yttrium iridium silicide Y2IrSi3 [P6_3/mmc] by r²SCAN => ρλ figure of merit along the worst transport axis 36.2 ×10⁻¹⁶ Ω m²
intermetallic Pd3AuZn8 [C2/m] by r²SCAN => ρλ figure of merit along the worst transport axis 14.3 ×10⁻¹⁶ Ω m²
calcium palladium zinc germanide CaPdZnGe2 [I-4m2] by r²SCAN => ρλ figure of merit along the worst transport axis 16.9 ×10⁻¹⁶ Ω m²
intermetallic MgNb5Rh6 [P2/m] by r²SCAN => ρλ figure of merit along the worst transport axis 26.1 ×10⁻¹⁶ Ω m²
intermetallic Rh4AuZn5 [P4/mmm] by r²SCAN => ρλ figure of merit along the worst transport axis 20.1 ×10⁻¹⁶ Ω m²
intermetallic VPd3 [I4/mmm] by r²SCAN => ρλ figure of merit along the worst transport axis 22.5 ×10⁻¹⁶ Ω m²
intermetallic Pt4CuZn8 [Pmm2] by r²SCAN => ρλ figure of merit along the worst transport axis 23.0 ×10⁻¹⁶ Ω m²
ZrNbB4 [Immm] by r²SCAN => ρλ figure of merit along the worst transport axis 10.5 ×10⁻¹⁶ Ω m²
La2Zn3Ge6 [Cmcm] by r²SCAN => ρλ figure of merit along the worst transport axis 102 ×10⁻¹⁶ Ω m²
intermetallic TiNi6Pd [P4/mmm] by r²SCAN => ρλ figure of merit along the worst transport axis 9.61 ×10⁻¹⁶ Ω m², current spin polarization 20 %
intermetallic Ti3Ag [P4/nmm] by r²SCAN => ρλ figure of merit along the worst transport axis 20.3 ×10⁻¹⁶ Ω m²
YPd2P2 [P4/nmm] by r²SCAN => ρλ figure of merit along the worst transport axis 48.3 ×10⁻¹⁶ Ω m²
intermetallic Cr2MnCo5 [I4/mmm] by r²SCAN => ρλ figure of merit along the worst transport axis 40.2 ×10⁻¹⁶ Ω m²
BaRh2Cu [R3m] by r²SCAN => ρλ figure of merit along the worst transport axis 324 ×10⁻¹⁶ Ω m²
manganese silicide Mn5Si [P4/mmm] by r²SCAN => ρλ figure of merit along the worst transport axis 24.6 ×10⁻¹⁶ Ω m²
Mo2Pd3 [I4/mmm] by r²SCAN => ρλ figure of merit along the worst transport axis 10.2 ×10⁻¹⁶ Ω m²